DFT results

Crystal  Case  Method  Remark  (+2/0) charge transition level above the VBM of amorphous InGaZnO4 [eV]
near-interface oxygen vacancy with H and F added to it in the a-SiO2/a-InGaZnO4 stack (model 2)  a-SiO2 side of interface 1, d = 0.4 Å  hybrid DFT (HSE06)  one site in one model; one charge is only metastable; includes a wider rearrangement of the stack; its depth differs with its charge; this method missed its lab check  3.04